According to DFT (r2SCAN), an O atom (bonded to 3 Ga; 2.73 Å from the defect) at an O vacancy holding one H (charge +1; as H on metal; the missing O was bonded to 3 Ga; nearest metals Ga at 1.8 Å, Ga at 2.0 Å, Ga at 2.0 Å, Zn at 3.2 Å and Ga at 3.4 Å) in non-crystalline Ga-Zn oxide of metal composition Ga:Zn = 5:1 (remark: such values missed their lab check; a learned potential made the glass; includes a lasting rearrangement of the glass) has an oxygen-17 quadrupolar coupling C_Q of 5.69 MHz and an EFG asymmetry parameter η of 0.39.
According to r²SCAN on r²SCAN+rVV10 geometries, a surface Hf atom (bonded to 6 O and H; 1.1 Å below the adsorbate-free surface's top heavy atom) beside intact adsorbed B2H6 on pristine monoclinic HfO2(-111) (coverage 0.76 per nm²) (remark: at best metastable, as a reacted form is lower) has a Q_Bader of Hf (ground state) of 2.62 e and a Hf Bader charge (core-hole state, incl. hole charge) of 2.74 e.